Simulation summary

Crystal	Method	Remark	Forward barrier from the local minimum just before the transition state [eV]	Reverse barrier from the local minimum just after the transition state [eV]
*CH3C(CH2)OH → *CH3C(CH)OH + *H over Pt(111)	non-spin-polarized r²SCAN+rVV10//rev-vdW-DF2 in VASP	the same calculation in rev-vdW-DF2 missed its lab check; these minima needn't be the lowest	0.600	0.635
CH3NH dissociation into CH2NH and H on NiSi(010)	non-spin-polarized r²SCAN+rVV10//rev-vdW-DF2 in VASP	the same calculation in rev-vdW-DF2 missed its lab check; these minima needn't be the lowest	0.516	0.018